When ZnCd2Hg4STe6 [Cm] is calculated with DFT-HSE06, the calculated density is 6.814 g/cc, the average nearest-neighbor distance ⟨d_NN⟩ is 2.714 Å, the lattice parameter along the a axis is 15.05 Å, the cell length b is 4.533 Å, the unit-cell edge length c is 13.58 Å and the β (conventional cell) is 95.70 deg.

When a barium substitutional on zirconium in Zr2Si [I4/mcm, No. 140] (1/16 substitution) is calculated with DFT-r2SCAN, the substitution energy is 4.21 eV.